Within r2SCAN meta-GGA, a (14-50)-oriented surface of Bi<sub>6</sub>UO<sub>12</sub> in R-3 is found to have a γ<sub>surf</sub> of 0.29 J/m².

Within r2SCAN meta-GGA, MgAs2O6 in P-31m (temperature: 300) is found to have a κ<sub>L</sub>,c(300 K) from DFT (r2SCAN) + phonon BTE of 9.37 W/m·K.

Within r2SCAN meta-GGA, HfZr2TiN4 in P4/mmm is found to have a magnetic moment per atom of 0.00 μ_B/atom.

NaDy2NbO6 in P21/c was studied in HSE06 hybrid DFT (remark: 4f levels left out), where its theoretical bandgap energy equals 5.29 eV.

Within r2SCAN+rVV10, Zn<sub>8</sub>Bi<sub>3</sub>Sb<sub>13</sub> in P1 is found to have a mass density of 6.03 g/cm³, a decomposition energy (negative if stable) of 38 meV/atom and an atomisation energy per atom of 2.40 eV atom⁻¹.

Within anisotropic Eliashberg theory in r2SCAN, Sc<sub>2</sub>AsS in R-3m (spin-orbit: if heavy) is found to have a r2SCAN superconducting critical temperature from the anisotropic Eliashberg equations with any spin–orbit coupling (SOC) correction applied of 0.0 K.

Within Boltzmann equation in r2SCAN+rVV10, Be<sub>3</sub>GeP<sub>2</sub>Te<sub>2</sub> in P-4m2 (temperature: 300) is found to have a r²SCAN+rVV10 κ<sub>l</sub>,avg at T = 300 K of 51.8 W/m·K, a lattice contribution to the thermal conductivity along the least conducting axis at 300 K, calculated by solving the BTE with the r²SCAN functional of 29.34 W/m·K, a max-to-min anisotropy ratio of the phonon thermal conductivity at 300 K from r²SCAN BTE calculations of 2.15, an average phonon linewidth-to-frequency ratio at 300 K from the Boltzmann transport equation with r2SCAN of 0.23 % and a wave-like tunneling fraction of the lattice thermal conductivity at 300 K from the Boltzmann transport equation with r2SCAN of 0.14 %.

Within r2SCAN+rVV10, Y<sub>2</sub>BiTe in P6<sub>3</sub>/mmc is found to have a mean atomic volume of 30.4 Å³/atom.

Within r2SCAN meta-GGA, Fe<sub>7</sub>Co<sub>2</sub> in P-3m1 is found to have a heat of formation of -0.11 eV atom⁻¹.

Within r2SCAN meta-GGA, RbSn3Sb3 in Cmc21 is found to have a LTC in the direction of easiest heat flow at 300 K from the phonon Boltzmann equation at the r2SCAN level of 1.25 W/m·K.

Within HSE06 hybrid DFT, Hf<sub>2</sub>Ta<sub>2</sub>O<sub>9</sub> in P2/m (temperature: 300, grain: 20) is found to have a HSE06 BTE lattice thermal conductivity κ<sub>L</sub> in the best-conducting direction at 300 K of 15.47 W/m·K, a Tr(κ<sub>L</sub>)/3 of the isotope-pure crystal at 300 K from the phonon Boltzmann equation with HSE06 of 11.23 W/m·K, a relative contribution of four-phonon processes to the scattering of heat-carrying modes at 300 K, from the Boltzmann transport equation with HSE06 of 8.0 %, a phonon mean free path at 50% cumulative lattice thermal conductivity at 300 K (BTE, HSE06) of 21.7 nm, a κ<sub>L</sub> along a at 300 K (HSE06, BTE) of 15.47 W/m·K and a HSE06 phonon thermal conductivity in the b direction at 300 K from Boltzmann transport theory of 12.79 W/m·K.

Fe<sub>3</sub>CoSi<sub>4</sub> in P3<sub>1</sub> was studied in r2SCAN meta-GGA, where its maximum magnetic moment on an individual atom equals 1.30 μB, its μ<sub>0M</sub> equals 0.42 T, its Fermi-level spin polarization magnitude equals 46 % and its ferromagnetic stabilization energy relative to the lowest competing magnetic order equals 27 meV per magnetic atom.